Calculated properties

reaction Al(C2H5)3Cl* + ZrCpCl2* → Zr(C2H5)CpCl2* + Al(C2H5)2Cl* on Al-terminated D023-ZrAl3(110)
functional: r²SCAN+rVV10//rev-vdW-DF2
remark: the same calculation in rev-vdW-DF2 missed its lab check; further bonds break past the saddle
energy barrier measured from the isolated adsorbed reactants: 1.39 eV

reaction Mo(CH2CHCH2)Cp(CO)2* + O* → Mo(CH2CHCH2)Cp(CO)* + CO2* on Mo(321) precovered with 10.8 O per nm², A = 1.67 nm²
functional: r²SCAN+rVV10//rev-vdW-DF2
remark: the same calculation in rev-vdW-DF2 missed its lab check on clean surfaces' barriers; an adsorbed state may be short-lived; it may split as it lands; the barrier may be far too high, as the path may not begin at the reactant's lowest pose; the layer rearranges into a higher form than its reference, and a lower one may exist; only an estimate, as no saddle converged
energy barrier measured from the isolated adsorbed reactants: 2.50 eV